Computed values

Formula	Symmetry	Case	Method	Result
ordered GaSb0.5P0.5	I-42d	temperature: 600, carriers: electrons, doping: 19	r²SCAN	polar optical phonon scattering rate of electrons in the pure crystal at 600 K 16.6 per ps; electron deformation potential 4.2 eV; electronic relative permittivity εel provided to AMSET 12.1
GeSi2	R-3	temperature: 600, bands: hse06, carriers: electrons, doping: 21	AMSET (r2SCAN's bands fitted to HSE06's, with spin-orbit coupling)	polar optical phonon scattering rate of electrons in the pure crystal at 600 K 2.9 per ps
stannite Cu2HgSiTe4	I-42m	temperature: 600, bands: hse06, carriers: electrons, doping: 19	AMSET without the carriers' screening of phonons (r2SCAN's bands fitted to HSE06's, with spin-orbit coupling)	polar optical phonon scattering rate of electrons in the pure crystal at 600 K 34.6 per ps; n-type Seebeck coefficient S (10¹⁹ cm⁻³, 600 K, AMSET) -254 uV/K
AgSi2P3	Cc	temperature: 600, bands: hse06, carriers: electrons, doping: 19	AMSET without the carriers' screening of phonons (r2SCAN's bands fitted to HSE06's, with spin-orbit coupling)	polar optical phonon scattering rate of electrons in the pure crystal at 600 K 19.7 per ps; n-type Seebeck coefficient S (10¹⁹ cm⁻³, 600 K, AMSET) -349 uV/K
RbGaSb4	Pnma	temperature: 600, bands: hse06, carriers: electrons, doping: 19	AMSET without the carriers' screening of phonons (r2SCAN's bands fitted to HSE06's, with spin-orbit coupling)	polar optical phonon scattering rate of electrons in the pure crystal at 600 K 28.8 per ps; n-type Seebeck coefficient S (10¹⁹ cm⁻³, 600 K, AMSET) -252 uV/K
CdAsP	I212121	temperature: 600, bands: hse06, carriers: electrons, doping: 19	AMSET without the carriers' screening of phonons (r2SCAN's bands fitted to HSE06's, with spin-orbit coupling)	polar optical phonon scattering rate of electrons in the pure crystal at 600 K 77.5 per ps; n-type Seebeck coefficient S (10¹⁹ cm⁻³, 600 K, AMSET) -292 uV/K
AgCuAl2Te4	I-42m	temperature: 600, bands: hse06, carriers: electrons, doping: 19	AMSET without the carriers' screening of phonons (r2SCAN's bands fitted to HSE06's, with spin-orbit coupling)	polar optical phonon scattering rate of electrons in the pure crystal at 600 K 35.7 per ps; n-type Seebeck coefficient S (10¹⁹ cm⁻³, 600 K, AMSET) -227 uV/K
Li3PbBi3Te7	R3	temperature: 600, bands: hse06, carriers: electrons, doping: 19	AMSET without the carriers' screening of phonons (r2SCAN's bands fitted to HSE06's, without spin-orbit coupling)	polar optical phonon scattering rate of electrons in the pure crystal at 600 K 127.1 per ps; n-type Seebeck coefficient S (10¹⁹ cm⁻³, 600 K, AMSET) -422 uV/K
KNaGa2BiSb7	Pmn21	temperature: 600, bands: hse06, carriers: electrons, doping: 19	AMSET without the carriers' screening of phonons (r2SCAN's bands fitted to HSE06's, with spin-orbit coupling)	polar optical phonon scattering rate of electrons in the pure crystal at 600 K 59.9 per ps; n-type Seebeck coefficient S (10¹⁹ cm⁻³, 600 K, AMSET) -261 uV/K
ZnSb2	P41212	temperature: 600, bands: hse06, carriers: electrons, doping: 19	AMSET without the carriers' screening of phonons (r2SCAN's bands fitted to HSE06's, with spin-orbit coupling)	polar optical phonon scattering rate of electrons in the pure crystal at 600 K 13.3 per ps; n-type Seebeck coefficient S (10¹⁹ cm⁻³, 600 K, AMSET) -484 uV/K
HgAs2	P43212	temperature: 600, bands: hse06, carriers: electrons, doping: 19	AMSET without the carriers' screening of phonons (r2SCAN's bands fitted to HSE06's, with spin-orbit coupling)	polar optical phonon scattering rate of electrons in the pure crystal at 600 K 47.0 per ps; n-type Seebeck coefficient S (10¹⁹ cm⁻³, 600 K, AMSET) -302 uV/K
α-germanium(II) selenide	-	temperature: 600, bands: hse06, carriers: electrons, doping: 19	AMSET without the carriers' screening of phonons (r2SCAN's bands fitted to HSE06's, with spin-orbit coupling)	polar optical phonon scattering rate of electrons in the pure crystal at 600 K 85.1 per ps; n-type Seebeck coefficient S (10¹⁹ cm⁻³, 600 K, AMSET) -409 uV/K
AgAlSi2As4	I-4	temperature: 600, bands: hse06, carriers: electrons, doping: 19	AMSET without the carriers' screening of phonons (r2SCAN's bands fitted to HSE06's, with spin-orbit coupling)	polar optical phonon scattering rate of electrons in the pure crystal at 600 K 13.2 per ps; n-type Seebeck coefficient S (10¹⁹ cm⁻³, 600 K, AMSET) -279 uV/K
ordered Hg0.25Zn0.75Sb2	P21	temperature: 600, bands: hse06, carriers: electrons, doping: 19	AMSET without the carriers' screening of phonons (r2SCAN's bands fitted to HSE06's, with spin-orbit coupling)	polar optical phonon scattering rate of electrons in the pure crystal at 600 K 17.6 per ps; n-type Seebeck coefficient S (10¹⁹ cm⁻³, 600 K, AMSET) -350 uV/K
ordered Cd0.5Zn0.5Sb2	P212121	temperature: 600, bands: hse06, carriers: electrons, doping: 19	AMSET without the carriers' screening of phonons (r2SCAN's bands fitted to HSE06's, with spin-orbit coupling)	polar optical phonon scattering rate of electrons in the pure crystal at 600 K 20.5 per ps; n-type Seebeck coefficient S (10¹⁹ cm⁻³, 600 K, AMSET) -338 uV/K
Tl2SiTe3	Pnma	temperature: 600, bands: hse06, carriers: electrons, doping: 19	AMSET without the carriers' screening of phonons (r2SCAN's bands fitted to HSE06's, with spin-orbit coupling)	polar optical phonon scattering rate of electrons in the pure crystal at 600 K 127.2 per ps; n-type Seebeck coefficient S (10¹⁹ cm⁻³, 600 K, AMSET) -288 uV/K
Ge3TeSe2	Pnma	temperature: 600, bands: hse06, carriers: electrons, doping: 19	AMSET without the carriers' screening of phonons (r2SCAN's bands fitted to HSE06's, with spin-orbit coupling)	polar optical phonon scattering rate of electrons in the pure crystal at 600 K 70.3 per ps; n-type Seebeck coefficient S (10¹⁹ cm⁻³, 600 K, AMSET) -342 uV/K